Calculated properties

According to r2SCAN meta-GGA, F at an interstitial site paired with substitutional Ga (F$_{\mathrm{i}}$–Ga$_{\mathrm{Si}}$) in elemental silicon (Si) (charge 0, C1 symmetry, atom: the defect's F, with 1 Si and 1 Ga as neighbours) has a Si-F-Ga angle of 161 deg.